With DFT-LDA, we obtain for Si3Ge2Sn in P3m1 (+0.5% biaxial strain in the (0001) plane) a ΔE vs. the undeformed cell of 0.614 meV per atom and an average in-plane stress (tensile positive) of 0.883 GPa.
Calculations on MgZr$_{2}$N$_{3}$I in P4/mmm with BLYP yield a theoretical energy gap of 0.00 eV.
With PET-OMAD-S (machine-learned potential), we obtain for titanium monoaluminide in Cmmm (in the MoAl lattice) (remark: without LO-TO splitting) a highest optical phonon frequency at Γ of 375 cm^-1.
With r2SCAN meta-GGA, we obtain for Sn$_{3}$SiGe$_{4}$ in Cm ((001) biaxial strain, ε = +1%) a ΔE vs. the undeformed cell of 1.813 meV per atom and an average in-plane stress (tensile positive) of 1.089 GPa.
With DFT (PBEsol), we obtain for disodium molybdate in Fd$\bar{3}$m (+0.5% [001] uniaxial strain) a theoretical energy gap of 4.44 eV. When unstrained Na2MoO4 (Fd-3m) is measured, the optical gap is 4.57 eV (absorption edge from [F(R)hv]^2 plot, UV-Vis diffuse reflectance).
With DFT (PBE), we obtain for HfSnO$_{4}$ in Cmmm (-1.5% [010] uniaxial strain, lateral dimensions fixed) (remark: without LO-TO splitting) a highest optical phonon frequency at Γ of 760 cm^-1.
Calculations on Mg$_{3}$CdS$_{4}$ in P$\bar{4}$3m with GLLB-SC yield a hole effective mass m$_{h}$* harmonically averaged over directions of 0.709 mₑ.
Calculations on GaCu$_{2}$Zn in P4/mmm with SevenNet-l3i5 (machine-learned potential) yield a min. optical phonon freq. at Γ (imag. as negative) of 99.07 cm^-1.
Calculations on Pt$_{2}$Ni$_{2}$GeSi$_{3}$ in Pm (-1% [100] uniaxial strain) with PET-OMat-S (machine-learned potential) yield a ΔE vs. the undeformed cell of 0.599 meV per atom and a longitudinal stress in uniaxial tension (+) or compression (−) of -1.311 GPa.
Calculations on magnesium chromite in Cmc2$_{1}$ with WC yield a magnetic moment of 0.00 Bohr magnetons per atom.
With PET-OMat-S+D3(BJ) (machine-learned potential), we obtain for AlB$_{3}$N$_{4}$ in Imm2 an atomic volume of 10.6 A^3/atom.
Calculations on CoNi7Ge4Si4 in Pm (+2% biaxial strain in the (010) plane) with DFT (PBEsol) yield an electronic density of states near the Fermi level (within about 0.4 eV) of 0.305 states/eV per atom, a ΔE vs. the undeformed cell of 1.522 meV per atom and an average in-plane stress (tensile positive) of 1.051 GPa.
Calculations on WHfS3Te in P3m1 (at 0.5 GPa) with r2SCAN+D3(BJ) yield an atomic volume of 21.5 A^3/atom.
With DFT (PBE), we obtain for YPbPS in P4/mmm (+2.4% biaxial strain in the (001) plane) a min. optical phonon freq. at Γ (imag. as negative) of 54.28 cm^-1.
Calculations on LiAuSb in F-43m (+3% uniaxial strain along [110], other dimensions held) with DFT-LDA yield a mean NN distance of 2.733 Å, a minimum distance from Sb to its nearest neighbors of 2.731 Å and a longest center-to-vertex distance in the Sb coordination polyhedron of 2.749 Å.
With DFT (PBEsol), we obtain for B$_{2}$NAs in R3m an atomic volume of 9.7 A^3/atom.
Calculations on Hf$_{2}$AlB$_{2}$ in Cmmm with SevenNet-l3i5 (machine-learned potential) yield a min. optical phonon freq. at Γ (imag. as negative) of 125.2 cm^-1.
With DFT (PBEsol), we obtain for 15R-carborundum in R3m an electronic density of states near the Fermi level (within about 0.2 eV) of 0.151 states/eV per atom.
Calculations on Ga4TeSe3 in P3m1 with SevenNet-l3i5+D3(BJ) (machine-learned potential) yield a formation enthalpy of -0.48 eV/atom.
With PET-OMAD-S (machine-learned potential), we obtain for Cs2Au2Br3Cl3 in Fmm2 an atomic volume of 30.8 A^3/atom.
Calculations on SnPbGe2 in R3m with DFT (PBEsol) yield a theoretical energy gap of 0.00 eV.
With DFT (PBE), we obtain for manganese monosulfide in P6$_{3}$/mmc (at a pressure of 3 GPa) a magnetic moment of 0.00 Bohr magnetons per atom.
With HSE06 hybrid DFT, we obtain for Sc5GaN6 in P3m1 (on the lattice of In5GaN6) a theoretical energy gap of 3.23 eV.
With DFT (PBE), we obtain for TiTaNbC$_{3}$ in P$\bar{3}$m1 (ordering with P$\bar{3}$m1 symmetry, 0% of pairs unlike) a mass density of 9.079 g/cm³, a mean NN distance of 2.210 Å, an a-axis lattice constant of 3.139 Å and a unit-cell parameter c of 15.33 Å.